When randomly distributed substitutional Si on Ni sites in Ni2Si (space group Pnma, No. 62) (12.0 per 100 lattice sites, or 18% of the Ni sites) is calculated with r2SCAN on PBEsol geometries (remark: many defects may have changed form on relaxing; a cell changed shape, which a film might not allow), the approx. Si share of PDOS(EF) is 14 % and the approx. Ni share of PDOS(EF) is 86 %.
When randomly distributed substitutional O on N sites in W2N (space group I4_1/amd, No. 141) (6.2 per 100 lattice sites, or 19% of the N sites) is calculated with r2SCAN on PBEsol geometries, the approx. W share of PDOS(EF) is 94 %, the approx. N share of PDOS(EF) is 5 % and the approx. O share of PDOS(EF) is 1 %.
We ran r2SCAN on PBEsol geometries on random vacancies on the Li sublattice of Al3Li (space group Pm-3m, No. 221) (5.8 per 100 lattice sites, or 23% of the Li sites) and found that its approx. Li share of PDOS(EF) is 9 % and its approx. Al share of PDOS(EF) is 91 %.
We ran GGA-PBEsol on a random distribution of interstitial carbon in Co (space group P6_3/mmc, No. 194) (3.1 per 100 lattice sites, begun with parallel moments) and found that its approx. Co share of PDOS(EF) is 100 % and its approx. C share of PDOS(EF) is 0.0 %.
We ran r2SCAN on PBEsol geometries on randomly distributed substitutional C on N sites in HfN (space group Fm-3m, No. 225) (12.0 per 100 lattice sites, or 24% of the N sites) and found that its approx. Hf share of PDOS(EF) is 82 %, its approx. N share of PDOS(EF) is 14 % and its approx. C share of PDOS(EF) is 4 %.
We ran r2SCAN on PBEsol geometries on randomly placed Zr atoms on Si sites in ZrSi (space group Cmcm) (6.2 per 100 lattice sites, or 12% of the Si sites) and found that its approx. Zr share of PDOS(EF) is 93 % and its approx. Si share of PDOS(EF) is 7 %.
When randomly distributed substitutional Si on Ti sites in Ti5Si3 (space group P6_3/mcm, No. 193) (6.2 per 100 lattice sites, or 10% of the Ti sites) is calculated with r2SCAN on PBEsol geometries, the approx. Ti share of PDOS(EF) is 96 % and the approx. Si share of PDOS(EF) is 4 %.
We ran r2SCAN on PBEsol geometries on randomly distributed substitutional C on N sites in ZrN (space group Fm-3m, No. 225) (12.0 per 100 lattice sites, or 24% of the N sites) and found that its approx. Zr share of PDOS(EF) is 82 %, its approx. N share of PDOS(EF) is 14 % and its approx. C share of PDOS(EF) is 4 %.
When randomly distributed substitutional Mo on Si sites in MoSi2 (space group I4/mmm, No. 139) (12.2 per 100 lattice sites, or 18% of the Si sites) is calculated with r2SCAN on PBEsol geometries (remark: run without spin, though such a defect may be magnetic; a cell changed shape, which a film might not allow), the approx. Mo share of PDOS(EF) is 92 % and the approx. Si share of PDOS(EF) is 8 %.
We ran r2SCAN on PBEsol geometries on amorphous Cu50Si50 (a-Cu50Si50) (melt-quenched) (remark: a learned potential made the glass) and found that its Cu share of the Fermi-level PDOS (approx.) is 63 % and its Si share of the Fermi-level PDOS (approx.) is 37 %.
We ran r2SCAN on PBEsol geometries on amorphous YSi (melt-quenched) (remark: a learned potential made the glass) and found that its Y share of the Fermi-level PDOS (approx.) is 87 % and its Si share of the Fermi-level PDOS (approx.) is 13 %.
When random vacancies on the Ni sublattice of NiSi2 (space group Fm-3m, No. 225) (2.9 per 100 lattice sites, or 9% of the Ni sites) is calculated with r2SCAN on PBEsol geometries, the approx. Ni share of PDOS(EF) is 63 % and the approx. Si share of PDOS(EF) is 37 %.
We ran r2SCAN on PBEsol geometries on anti-site disordering in CuAl (space group C2/m, No. 12) (long-range order parameter 0.76, where 1 is ordered and 0 random) and found that its approx. Al share of PDOS(EF) is 27 % and its approx. Cu share of PDOS(EF) is 73 %.
We ran r2SCAN on PBEsol geometries on amorphous Ru65P35 (a-Ru65P35) (melt-quenched) (remark: a learned potential made the glass) and found that its Ru share of the Fermi-level PDOS (approx.) is 97 % and its P share of the Fermi-level PDOS (approx.) is 3 %.
When antisite disorder in Al3Zr (space group I4/mmm) (D023 structure, long-range order parameter 0.74, where 1 is ordered and 0 random) is calculated with r2SCAN on PBEsol geometries, the approx. Zr share of PDOS(EF) is 74 % and the approx. Al share of PDOS(EF) is 26 %.
When randomly distributed substitutional Si on Ti sites in TiSi2 (space group Cmcm, No. 63) (3.0 per 100 lattice sites, or 9% of the Ti sites) is calculated with r2SCAN on PBEsol geometries (remark: many defects may have changed form on relaxing), the approx. Ti share of PDOS(EF) is 79 % and the approx. Si share of PDOS(EF) is 21 %.